Simulation summary

crystal  case  theory  remark  result
amorphous In-Zn oxide (In:Zn = 1:5)  O atom (of a hydroxyl; neighbours Zn at 1.94 Å (which has 4 O), Zn at 2.03 Å (4 O), Zn at 2.26 Å (4 O); H at 0.983 Å; 0.98 Å from the defect) at interstitial H (charge +1; as a hydroxyl; nearest metals Zn at 2.2 Å, Zn at 2.4 Å, Zn at 2.4 Å, Zn at 2.7 Å and In at 2.7 Å)  HSE06 on r2SCAN geometries  such values missed their lab check; a learned potential made the glass; includes a lasting rearrangement of the glass; the sign means little, as η is near 1  quadrupole coupling C_Q of ¹⁷O 4.67 MHz; field-gradient asymmetry η 0.83
amorphous In-Ga-Zn-O (In:Ga:Zn = 2:1:3)  O atom (bonded to 4 In at 2.14 to 2.30 Å), quenched structure 4, no defects  r2SCAN with semicore states  such values missed their lab check; a learned potential made the glass  quadrupole coupling C_Q of ¹⁷O 2.26 MHz
amorphous In-Ga-Zn-O (In:Ga:Zn = 1:2:1)  O atom (bonded to 2 Ga and 1 Zn; to 2 Ga and 2 Zn without the defect; 2.07 Å from the defect) at an O vacancy (charge +2; the missing O was bonded to 2 Ga and 1 Zn; nearest metals Zn at 2.1 Å, Ga at 2.3 Å, Ga at 2.9 Å, Ga at 3.0 Å and Zn at 3.7 Å)  r²SCAN  such values missed their lab check; a learned potential made the glass  quadrupole coupling C_Q of ¹⁷O 5.98 MHz; field-gradient asymmetry η 0.49
In₂O₃ (amorphous)  O atom (bonded to 3 In; 2.92 Å from the defect) at an O vacancy (charge 0; the missing O was bonded to 4 In; nearest metals In at 1.7 Å, In at 2.0 Å, In at 2.3 Å, In at 2.7 Å and In at 3.4 Å)  HSE06 on r2SCAN geometries  such values missed their lab check; a learned potential made the glass  quadrupole coupling C_Q of ¹⁷O 4.96 MHz
amorphous In-Ga-Zn-O (In:Ga:Zn = 10:1:1)  O atom (bonded to 1 In and 3 Zn at 1.92 to 2.30 Å), quenched structure 5, no defects  r2SCAN with semicore states  such values missed their lab check; a learned potential made the glass  quadrupole coupling C_Q of ¹⁷O -2.07 MHz
amorphous InGaO_x (In/Ga = 1/5)  O atom (bonded to 1 In and 3 Ga at 1.87 to 2.19 Å), quenched structure 8, no defects  r2SCAN with semicore states  such values missed their lab check; a learned potential made the glass  quadrupole coupling C_Q of ¹⁷O -1.53 MHz
amorphous In-Ga-Zn oxide (In:Ga:Zn = 3:2:1)  O atom (bonded to 2 In and 1 Ga at 1.87 to 2.13 Å), defect-free, quenched sample 3  r2SCAN with semicore states  such values missed their lab check; a learned potential made the glass  quadrupole coupling C_Q of ¹⁷O 5.99 MHz
amorphous GaZnO_x (Ga/Zn = 1/1)  O atom (bonded to 2 Ga and 2 Zn at 1.86 to 2.21 Å), quenched structure 3, no defects  r2SCAN with semicore states  such values missed their lab check; a learned potential made the glass; the sign means little, as η is near 1  quadrupole coupling C_Q of ¹⁷O -2.24 MHz
InGaZnO₄ quenched into the amorphous state at 270 K ps⁻¹  O atom (bonded to 1 Ga and 3 Zn; 3.04 Å from the defect) at two interstitial H from a split H2 (charge 0; as one H on metal and a hydroxyl; the metals nearest to either H are Zn at 1.7 Å, In at 2.1 Å, Zn at 2.5 Å, Zn at 2.5 Å and In at 2.7 Å)  HSE06 on r2SCAN geometries  such values missed their lab check; a learned potential made the glass  quadrupole coupling C_Q of ¹⁷O -2.20 MHz
amorphous InZnO_x (In/Zn = 2/1)  O atom (bonded to 2 In and 1 Zn; to 3 In and 1 Zn without the defect; 3.12 Å from the defect) at interstitial H (charge +1; as a hydroxyl; nearest metals In at 2.5 Å, In at 2.6 Å, Zn at 2.7 Å, In at 2.8 Å and Zn at 2.9 Å)  r²SCAN  such values missed their lab check; a learned potential made the glass  quadrupole coupling C_Q of ¹⁷O 2.72 MHz; field-gradient asymmetry η 0.80
amorphous InGaO_x (In/Ga = 2/1)  O atom (bonded to 2 In and 1 Ga; 3.71 Å from the defect) at an O vacancy holding one H (charge -1; as H on metal; the missing O was bonded to 2 In and 1 Ga; nearest metals Ga at 1.9 Å, In at 2.2 Å, In at 2.3 Å, In at 3.0 Å and In at 3.6 Å)  LAK on r2SCAN geometries  such values missed their lab check; a learned potential made the glass; it may ionize in a larger cell; metals trap two of the electrons, and in HSE06 such forms are almost never as stable as charge +1; includes a lasting rearrangement of the glass  quadrupole coupling C_Q of ¹⁷O 4.17 MHz
amorphous GaZnO_x (Ga/Zn = 2/1)  O atom (bonded to 2 Ga and 1 Zn; 3.36 Å from the defect) at an O vacancy (charge 0; the missing O was bonded to 2 Ga and 1 Zn; nearest metals Ga at 1.4 Å, Ga at 1.5 Å, Zn at 2.1 Å, Zn at 3.1 Å and Ga at 3.1 Å)  HSE06 on r2SCAN geometries  such values missed their lab check; a learned potential made the glass  quadrupole coupling C_Q of ¹⁷O 6.02 MHz
amorphous GaZnO_x (Ga/Zn = 5/1)  O atom (bonded to 3 Ga at 1.79 to 1.99 Å), quenched structure 7, no defects  LAK on r2SCAN geometries  such values missed their lab check; a learned potential made the glass  quadrupole coupling C_Q of ¹⁷O 4.91 MHz
amorphous In-Ga-Zn oxide (In:Ga:Zn = 1:4:1)  O atom (bonded to 1 In and 3 Ga; 3.34 Å from the defect) at an O vacancy holding one H (charge -1; as H on metal; the missing O was bonded to 1 In and 2 Ga; nearest metals In at 1.8 Å, Ga at 1.8 Å, Ga at 2.4 Å, Ga at 3.2 Å and Ga at 3.3 Å)  r²SCAN  such values missed their lab check; a learned potential made the glass; metals trap two of the electrons, and in HSE06 such forms are almost never as stable as charge +1  quadrupole coupling C_Q of ¹⁷O 3.01 MHz; field-gradient asymmetry η 0.46
amorphous GaZnO_x (Ga/Zn = 1/2)  O atom (bonded to 1 Ga and 2 Zn; 3.29 Å from the defect) at an O vacancy holding one H (charge -1; as H on metal; the missing O was bonded to 4 Zn; nearest metals Zn at 1.7 Å, Zn at 2.0 Å, Zn at 2.3 Å, Zn at 2.7 Å and Zn at 3.3 Å)  HSE06 on r2SCAN geometries  such values missed their lab check; a learned potential made the glass; it may ionize in a larger cell; metals trap two of the electrons, and in HSE06 such forms are almost never as stable as charge +1; includes a lasting rearrangement of the glass  quadrupole coupling C_Q of ¹⁷O 5.19 MHz
amorphous In-Ga-Zn-O (In:Ga:Zn = 2:2:1)  O atom (bonded to 1 In and 2 Ga; 2.16 Å from the defect) at interstitial H (charge -1; as a hydroxyl; nearest metals In at 2.6 Å, Ga at 2.7 Å, In at 2.8 Å, Ga at 2.8 Å and In at 2.8 Å)  LAK on r2SCAN geometries  such values missed their lab check; a learned potential made the glass; metals trap two of the electrons, and in HSE06 such forms are almost never as stable as charge +1; includes a lasting rearrangement of the glass  quadrupole coupling C_Q of ¹⁷O -4.28 MHz
amorphous InGaO_x (In/Ga = 1/2)  O atom (bonded to 1 In and 2 Ga; 3.24 Å from the defect) at an O vacancy (charge 0; the missing O was bonded to 1 In and 2 Ga; nearest metals Ga at 1.7 Å, In at 1.8 Å, Ga at 2.4 Å, Ga at 3.4 Å and Ga at 3.4 Å)  LAK on r2SCAN geometries  such values missed their lab check; a learned potential made the glass; it may ionize in a larger cell  quadrupole coupling C_Q of ¹⁷O 3.88 MHz
amorphous InZnO_x (In/Zn = 1/3)  O atom (bonded to 4 Zn; 3.23 Å from the defect) at an O vacancy (charge 0; the missing O was bonded to 1 In and 3 Zn; nearest metals In at 1.7 Å, Zn at 1.8 Å, Zn at 2.1 Å, Zn at 2.5 Å and In at 3.3 Å)  r²SCAN  such values missed their lab check; a learned potential made the glass; it may ionize in a larger cell  quadrupole coupling C_Q of ¹⁷O 2.32 MHz; field-gradient asymmetry η 0.71
amorphous In-Ga-Zn-O (In:Ga:Zn = 2:3:1)  O atom (bonded to 1 In and 2 Ga; 2.73 Å from the defect) at an O vacancy (charge 0; the missing O was bonded to 3 In and 1 Ga; nearest metals In at 1.7 Å, In at 2.3 Å, Ga at 2.5 Å, Ga at 2.8 Å and In at 2.8 Å)  HSE06 on r2SCAN geometries  such values missed their lab check; a learned potential made the glass  quadrupole coupling C_Q of ¹⁷O 5.52 MHz
amorphous In-Ga-Zn-O (In:Ga:Zn = 5:1:6)  O atom (bonded to 2 In and 1 Zn; to 3 In and 1 Zn without the defect; 2.69 Å from the defect) at an O vacancy holding one H (charge +1; as H on metal; the missing O was bonded to 2 In and 1 Ga; nearest metals Ga at 1.8 Å, In at 2.5 Å, In at 2.5 Å, Zn at 3.2 Å and In at 3.6 Å)  r²SCAN  such values missed their lab check; a learned potential made the glass  quadrupole coupling C_Q of ¹⁷O 5.11 MHz; field-gradient asymmetry η 0.43
amorphous InZnO_x (In/Zn = 1/1)  O atom (bonded to 3 In and 1 Zn at 1.93 to 2.31 Å), quenched structure 5, no defects  LAK on r2SCAN geometries  such values missed their lab check; a learned potential made the glass  quadrupole coupling C_Q of ¹⁷O 2.12 MHz
amorphous In-Ga-Zn oxide (In:Ga:Zn = 1:3:6)  O atom (bonded to 1 In and 2 Ga; 3.62 Å from the defect) at an O vacancy (charge +2; the missing O was bonded to 1 Ga and 3 Zn; nearest metals Zn at 2.0 Å, Zn at 2.5 Å, Zn at 2.8 Å, Zn at 2.8 Å and Ga at 3.0 Å)  r²SCAN  such values missed their lab check; a learned potential made the glass; includes a lasting rearrangement of the glass  quadrupole coupling C_Q of ¹⁷O 5.16 MHz; field-gradient asymmetry η 0.29
amorphous InZnO_x (In/Zn = 5/1)  O atom (of a hydroxyl; neighbours Zn at 1.96 Å (which has 4 O), In at 2.21 Å (6 O), In at 2.39 Å (6 O); H at 1.009 Å; 1.01 Å from the defect) at interstitial H (charge +1; as a hydroxyl; nearest metals Zn at 2.4 Å, In at 2.6 Å, In at 2.7 Å, In at 2.8 Å and Zn at 2.8 Å)  HSE06 on r2SCAN geometries  such values missed their lab check; a learned potential made the glass  quadrupole coupling C_Q of ¹⁷O -3.86 MHz; field-gradient asymmetry η 0.28
amorphous In-Zn oxide (In:Zn = 1:2)  O atom (neighbours Zn at 1.87 Å (which has 4 O), Zn at 2.05 Å (4 O), In at 2.12 Å (6 O), In at 2.13 Å (6 O); 3.88 Å from the defect) at an O vacancy holding one H (charge +1; as H on metal; the missing O was bonded to 5 Zn; nearest metals Zn at 1.9 Å, Zn at 2.0 Å, Zn at 2.1 Å, Zn at 2.4 Å and Zn at 2.5 Å)  HSE06 on r2SCAN geometries  such values missed their lab check; a learned potential made the glass  quadrupole coupling C_Q of ¹⁷O -1.34 MHz; field-gradient asymmetry η 0.70
Ga₂O₃ (amorphous)  O atom (bonded to 3 Ga; to 4 Ga without the defect; 3.03 Å from the defect) at interstitial H (charge +1; as a hydroxyl; nearest metals Ga at 2.3 Å, Ga at 2.3 Å, Ga at 2.5 Å, Ga at 2.5 Å and Ga at 3.1 Å)  r²SCAN  such values missed their lab check; a learned potential made the glass  quadrupole coupling C_Q of ¹⁷O -4.28 MHz; field-gradient asymmetry η 0.80
amorphous InGaO_x (In/Ga = 3/1)  O atom (bonded to 3 In and 1 Ga; 3.00 Å from the defect) at an O vacancy holding one H (charge +1; as H on metal; the missing O was bonded to 4 In; nearest metals In at 2.2 Å, In at 2.4 Å, In at 2.6 Å, In at 2.7 Å and Ga at 2.9 Å)  LAK on r2SCAN geometries  such values missed their lab check; a learned potential made the glass  quadrupole coupling C_Q of ¹⁷O 1.70 MHz